Simulation summary

## Ir5Al [Cmmm], substitutional Ag impurity at the Ir site (AgIr) (site 1 of 3), 1 in 30
LDA results
near-Fermi-level density of states (DOS, window half-width ≈ 0.4 eV): 0.889 states/eV per atom

## MgCu5 [R32], neutral H interstitial, 24-atom cell
N12 results
near-Fermi-level density of states (DOS, window half-width ≈ 0.4 eV): 0.266 states/eV per atom

## MoN [P63/mmc]
N12 results
near-Fermi-level density of states (DOS, window half-width ≈ 0.4 eV): 0.440 states/eV per atom

## HfRuNiZn [Pmmm], substitutional Ti impurity at the Hf site (TiHf), 25% Ti
LDA results
near-Fermi-level density of states (DOS, window half-width ≈ 0.4 eV): 0.292 states/eV per atom